Simulation summary

Formula & Space group & System & Method & Remark & Result \\
\hline
InYN$_{2}$ & P4/nmm & (100) surface, t$_{film}$ = 5.2 Å & SevenNet-0 (machine-learned potential) & - & specific surface energy 1.83 J/m2 \\
YSc2InN4 & I-4m2 & (100) surface, 4.6 Å film & PW91 & - & E$_{vac}$ − E$_{CBM}$ 2.28 eV \\
L11 CuPt & - & (10$\bar{1}$0) surface, t$_{film}$ = 3.9 Å & DFT (LDA) & doubtful: it includes the strain energy of another functional's geometry & specific surface energy 2.56 J/m2 \\
ZrHf$_{2}$Se$_{4}$Te$_{2}$ & C2/m & - & r2SCAN+D3(BJ) & - & unit-cell parameter a 14.67 Å; b lattice parameter 3.838 Å; unit cell dimension c 9.149 Å; density ρ 6.857 g/cm³; average nearest-neighbor distance 2.711 Å; conventional unit cell angle β 106.6 degrees \\
NbVO$_{4}$ & I$\bar{4}$m2 & (100) surface, t$_{film}$ = 3.9 Å & DFT-PBEsol & - & E$_{vac}$ − E$_{F}$ 4.62 eV \\
ZrAl$_{2}$K$_{2}$O$_{6}$ & R$\bar{3}$m & - & DFT-PBE & doubtful: the cell is unstable against strain in DFT & single-crystal elastic constant C11 184.7 GPa; single-crystal elastic constant C12 73.73 GPa; single-crystal elastic constant C13 19.21 GPa; single-crystal elastic constant C33 66.16 GPa; single-crystal elastic constant C44 -13.32 GPa \\
molybdenum diselenide & - & 2D sheet & r2SCAN+rVV10 & - & mean 2D Young's modulus 113.9 N/m \\
ilmenite-type lithium metaarsenate & - & - & rSCAN & - & calculated maximum gap around the Fermi energy 4.522 eV; calculated E$_{LUMO}$ − E$_{HOMO}$ 4.522 eV \\